Simulation summary

Calculations on Sr5Co2CrO10 in Cm with PBE+U yield a volume of 14 A^3/atom.
Calculations on AlInGa2S6 in R3 with GGA-PBEsol yield a lattice parameter along the a axis of 6.212 Å, a c of 16.78 Å, a volumetric mass density of 4.207 g/cm3, a mean nearest-neighbour (NN) spacing of 2.395 Å, a d_min(Ga–first shell) of 2.374 Å and a distance from gallium to the furthest atom in its first coordination sphere of 2.610 Å.